Simulation summary

1. GaAs, As vacancy neighboring a Si substitutional on As (V_As–Si_As), charge 0, atom: Si with 4 Ga at 2.34 to 2.41 Å, part of the defect: r2SCAN ΔSCF (remark: such values missed their lab check; one k-point can split like atoms by about 0.3 eV; the frozen core may make Si's shifts 10 to 20% too large) Si 2p BE shift referenced to the silicon-on-gallium defect with charge +1 -2.58 eV, Si 2p BE shift due to initial-state effects, relative to the Si-on-Ga defect at q = +1 -2.50 eV, core-hole screening contribution to the Si 2p binding-energy shift with respect to substitutional Si_Ga with charge +1 -0.08 eV
2. clean TiN(100) surface, surface Ti atom (bonded to 5 N, and to F of the adsorbate; 0.1 Å above the adsorbate-free surface's top heavy atom) beside reacted HF (split into F (on Ti) and H (on Ti)), coverage = 0.86/nm2: RPBE ΔSCF on r2SCAN+rVV10 geometries (remark: its lab check passed, but had no case like this; other products may be lower) Ti 2p3/2 binding energy shift relative to the substrate peak 0.83 eV
3. *SiHN(C(CH3)(NCH3))(CH3) → *Me-amd + *SiH on NiSi(111) (Ni/Si-term.), Me-amd: N,N'-dimethylacetamidinate: r2SCAN+rVV10//rev-vdW-DF2 (remark: the same calculation in rev-vdW-DF2 missed its lab check; the surface itself rearranges; the saddle has no imaginary mode on a rigid slab) intrinsic activation energy of the surface step, from the adsorbed reactant 0.23 eV
4. amorphous InGaZnO4 of low density (5.24 g/cm³), In atom (with a share of the trapped electrons; neighbours O at 2.07, 2.22 and 2.26 Å; nearest metal In at 2.81 Å; 4.02 Å from the defect) at an O vacancy holding one H (charge -1; as H on metal; the missing O was bonded to 2 Ga and 1 Zn; nearest metals Ga at 1.8 Å, Zn at 2.0 Å, Ga at 2.8 Å, Zn at 3.1 Å and Zn at 3.6 Å): HSE06 on r2SCAN geometries (remark: such values missed their lab check, which had only other elements; a learned potential made the glass; it may ionize in a larger cell; metals trap two of the electrons, and in HSE06 such forms are almost never as stable as charge +1) C_Q(¹¹⁵In) -364 MHz, EFG asymmetry parameter η 0.29
5. diamond cubic Si (space group Fd-3m), interstitial Mo, charge +1, spin 1/2, about C3v symmetry, nucleus: Mo with 10 Si at 2.43 to 2.80 Å, part of the defect and with the most spin: PBEsol on HSE06 geometries (remark: sensitive to the k-mesh) integrated spin magnetization in the atom's Voronoi volume 0.122 electrons
6. Al3Sc (space group #221), self-supporting film (orientation (111), thickness 1.18 nm), d = 5 ML, current parallel to [10-1], T = 300 K: r²SCAN (remark: not checked against measurements) ballistic conductance divided by width (Gb/W) 5.18 G₀/nm, area-normalized ballistic conductance 0.340 ×10¹⁵ S/m², ballistic conductance per unit area relative to bulk 0.595, CRTA conductivity divided by the bulk value at identical τ 0.329
7. gas-phase dissociative electron attachment e⁻ + SnCl2(OMe) → SnCl(OMe)⁻ + Cl: ωB97M-V//ωB97X-D3(BJ) (remark: not checked against measurements) thermochemical threshold Eth(0 K) 0.71 eV
8. initially bare NiAl(110), after adsorbing 8.7 F per nm², reaction HF(g) → F(surface) + 1/2 H2(g), 0.92 nm² cell: rev-vdW-DF2//r2SCAN+rVV10 (remark: r2SCAN+rVV10 missed its lab check; a rebuilt layer, which a real surface needn't reach) average reaction energy from zero to this coverage -1.47 eV
9. isolated system of one neutral neon atom and one neutral silver atom, lowest state found, φ defined by V(r) = (Z_1Z_2e²/4πε_0r)φ(r): scalar-relativistic r2SCAN (remark: not checked against measurements) screening function at r = 0.2 Å 0.258, screening function at r = 0.25 Å 0.198, screening function at r = 0.3 Å 0.155, screening function at r = 0.35 Å 0.125, screening function at r = 0.4 Å 0.103, screening function at r = 0.45 Å 0.0846
10. HI on O/Ru(0001) at an O precoverage of 11.8 atoms/nm², A = 1.02 nm²: r2SCAN+rVV10//rev-vdW-DF2 (remark: the same calculation in rev-vdW-DF2 missed its lab check on clean surfaces) E_ads (negative if bound) -0.72 eV
11. an O vacancy with added H near the interface of amorphous Al2O3 on amorphous InGa3Zn2O8, 4.9 Å into the amorphous InGa3Zn2O8 from interface 1: HSE06 (remark: one site in one model; not checked against measurements) binding energy versus interstitial H 5.5 Å into amorphous InGa3Zn2O8, positive if bound, n-type limit with EF at the a-InGa3Zn2O8 CBM -0.17 eV
12. aqueous [Zr(C3H2O4)(OH)3(H2O)]⁻, octahedral, singlet, ligand bound by 2 carboxyl O; ligand, in any protonation state: malonate: ωB97M-V/SMD//B3LYP-D4 with 12 explicit outer waters total IAO charge on the outer water molecules -0.14 e